DFT results

| formula | space group | system | functional | result |
|---|---|---|---|---|
| orthorhombic V₄C₃ | Cmmm | - | PBEsol | DOS near E_F (about ±0.2 eV) 0.581 states/eV per atom; Voigt–Reuss–Hill shear modulus 173.8 GPa; polycrystalline Young's modulus (Hill) 426.9 GPa; ν_H 0.228; v_L (polycrystal) 9.159 km s⁻¹; aggregate shear-wave velocity V_S 5.438 km s⁻¹ |
| tetragonal Ti₄ZrN₄ | I4/m | -4.5% biaxial strain in the (001) plane, other dimensions held | r²SCAN | DOS near E_F (about ±0.2 eV) 0.469 states/eV per atom; strain energy per atom 92.92 meV per atom; mean biaxial stress (tension positive) -33.46 GPa |
| tetragonal YPdHgGe₂ | I4̄m2 | on the lattice of YPdZnGe2 | r2SCAN+SOC | DOS near E_F (about ±0.2 eV) 0.197 states/eV per atom |
| α-ZrCr₂ | - | - | SCAN+rVV10 | DOS near E_F (about ±0.2 eV) 0.644 states/eV per atom |